Computed values

Task: estimate the PBE result for MoReSn$_{2}$S$_{8}$ (space group #156) (-1% equibiaxial strain in (0001)).
Answer: mean density of states in a window of roughly ±0.4 eV centred on E$_{F}$ 0.242 states/eV per atom

Q: What does r²SCAN give for ordered Hf$_{0.5}$Zr$_{0.5}$NbO$_{4}$ (space group #25) (under biaxial strain of +1% in the (001) plane, other dimensions fixed) (remark: doubtful: the average over energy may be far from the value at the Fermi level itself, and can even change the other way)?
A: The mean density of states in a window of roughly ±0.4 eV centred on E$_{F}$ is 0.484 states/eV per atom.

Task: estimate the LDA result for CaCo$_{2}$Zn$_{9}$ (space group #191) (remark: doubtful: the average over energy may be far from the value at the Fermi level itself, and can even change the other way).
Answer: mean density of states in a window of roughly ±0.4 eV centred on E$_{F}$ 0.533 states/eV per atom

Q: What does LDA give for hexagonal Mg2Ni (space group P6222)?
A: The mean density of states in a window of roughly ±0.4 eV centred on E$_{F}$ is 0.488 states/eV per atom.

Task: estimate the LDA result for NbW3Si8 (space group Cmmm) (+1% uniaxial strain along [010]).
Answer: mean density of states in a window of roughly ±0.4 eV centred on E$_{F}$ 0.237 states/eV per atom

Q: What does PBE give for InGaSeTe (space group Cm)?
A: The mean density of states in a window of roughly ±0.4 eV centred on E$_{F}$ is 0.402 states/eV per atom.

Task: estimate the revTPSS result for HfNb$_{2}$N$_{3}$ (space group #10) (under 5 GPa pressure).
Answer: mean density of states in a window of roughly ±0.4 eV centred on E$_{F}$ 0.397 states/eV per atom

Q: What does r2SCAN+rVV10 give for ZrCo$_{6}$Ge$_{6}$ (space group #191) (+2% equibiaxial strain in (0001))?
A: The mean density of states in a window of roughly ±0.4 eV centred on E$_{F}$ is 0.589 states/eV per atom, the energy relative to the unstrained structure is 10.44 meV atom⁻¹ and the average of the two in-plane principal stresses (tension taken as positive) is 6.326 GPa.

Task: estimate the LDA result for LiCo$_{6}$P$_{4}$ (space group #187).
Answer: mean density of states in a window of roughly ±0.4 eV centred on E$_{F}$ 0.596 states/eV per atom

Task: estimate the r2SCAN+rVV10 result for ZrMo$_{3}$N$_{4}$ (space group #187) (P3m1 ordering, 6% unlike pairs).
Answer: mean density of states in a window of roughly ±0.4 eV centred on E$_{F}$ 0.414 states/eV per atom and relative energy E$_{rel}$ (reference: P$\bar{3}$m1 ordering) 20.15 meV atom⁻¹

Q: What does LDA give for Pb2Si2CGe3 (space group Cmm2) (on the lattice of Sn2Si2CGe3)?
A: The mean density of states in a window of roughly ±0.4 eV centred on E$_{F}$ is 0.080 states/eV per atom.

Q: What does PBE+D3(BJ) give for HfVSe$_{4}$ (space group #164) (under biaxial strain of +2% in the (0001) plane, other dimensions fixed)?
A: The mean density of states in a window of roughly ±0.4 eV centred on E$_{F}$ is 0.478 states/eV per atom, the spin polarisation in the vicinity of the Fermi level is 67.97 %, the maximum site-projected spin moment is 1.291 Bohr magnetons, the energy relative to the unstrained structure is 6.530 meV atom⁻¹ and the average of the two in-plane principal stresses (tension taken as positive) is 2.368 GPa.

Q: What does PBE give for FeNiB (space group #38) (+1% strain applied along the [001] axis)?
A: The mean density of states in a window of roughly ±0.4 eV centred on E$_{F}$ is 0.819 states/eV per atom, the spin polarisation in the vicinity of the Fermi level is -31.45 %, the maximum site-projected spin moment is 1.906 Bohr magnetons, the energy relative to the unstrained structure is 0.895 meV atom⁻¹ and the longitudinal stress in uniaxial tension (+) or compression (−) is 3.030 GPa.

Task: estimate the PBEsol result for LiAgFeNi$_{3}$O$_{8}$ (space group #160).
Answer: mean density of states in a window of roughly ±0.4 eV centred on E$_{F}$ 0.487 states/eV per atom, spin polarisation in the vicinity of the Fermi level -60.32 % and maximum site-projected spin moment 1.361 Bohr magnetons

Task: estimate the r²SCAN result for sigma-Ta$_{2}$Al (space group #136) (+1% strain applied along the [110] axis).
Answer: mean density of states in a window of roughly ±0.4 eV centred on E$_{F}$ 0.574 states/eV per atom, energy relative to the unstrained structure 1.435 meV atom⁻¹ and longitudinal stress in uniaxial tension (+) or compression (−) 2.743 GPa

Q: What does LDA give for iron monoantimonide (space group #194) (remark: doubtful: the average over energy may be far from the value at the Fermi level itself, and can even change the other way)?
A: The mean density of states in a window of roughly ±0.4 eV centred on E$_{F}$ is 1.289 states/eV per atom.

Task: estimate the PBE result for molybdenum monocarbide (space group #186).
Answer: mean density of states in a window of roughly ±0.4 eV centred on E$_{F}$ 0.523 states/eV per atom

Task: estimate the r²SCAN result for V$_{2}$W$_{5}$N$_{7}$ (space group #38).
Answer: mean density of states in a window of roughly ±0.4 eV centred on E$_{F}$ 0.489 states/eV per atom

Task: estimate the LDA result for NiCdO4 (space group Imma).
Answer: mean density of states in a window of roughly ±0.4 eV centred on E$_{F}$ 0.263 states/eV per atom

Task: estimate the PBE result for SrPdO2 (space group P4/mmm) (remark: doubtful).
Answer: mean density of states in a window of roughly ±0.4 eV centred on E$_{F}$ 0.472 states/eV per atom

Q: What does r²SCAN give for Zr2TaCo2Si3 (space group Cmc21) (-1.6% biaxial strain in the (001) plane)?
A: The mean density of states in a window of roughly ±0.4 eV centred on E$_{F}$ is 0.599 states/eV per atom.

Task: estimate the MS2 result for bcc elemental antimony (remark: doubtful).
Answer: mean density of states in a window of roughly ±0.4 eV centred on E$_{F}$ 0.594 states/eV per atom

Q: What does PBE+SOC give for hafnium monosilicide (space group #62) (at the lattice parameters of TiSi)?
A: The mean density of states in a window of roughly ±0.4 eV centred on E$_{F}$ is 0.218 states/eV per atom.

Task: estimate the r²SCAN result for CoNi3Si8 (space group Cmmm).
Answer: mean density of states in a window of roughly ±0.4 eV centred on E$_{F}$ 0.163 states/eV per atom